First-principles data

Cd2HgZnSe3S (Pmm2), -1.2% biaxial strain in the (001) plane; DFT-PBEsol; min. optical phonon freq. at Γ (imag. as negative): 21.18 1/cm